{"compound": "TiBrCl", "space_group": "Cm", "method": "r2SCAN+D3(BJ)", "ΔH_mix relative to TiCl2 (R3m) and TiBr2 (R3m) [meV per atom]": 7.074}
{"compound": "Ti3Br2Cl4", "space_group": "P1", "method": "RPA@r2SCAN", "ΔH_mix relative to TiCl2 (R3m) and TiBr2 (R3m) [meV per atom]": 2.193}